First-principles data

| formula | space group | functional | remark | formation enthalpy [eV atom⁻¹] |
|---|---|---|---|---|
| Mo<sub>4</sub>Cr<sub>3</sub>WMn<sub>4</sub>In<sub>4</sub> | P-43m | AM05 | doubtful: it includes the strain energy of another functional's geometry | 0.4 |
| Au<sub>2</sub>CoSn | P4/mmm | r2SCAN | - | 0.2 |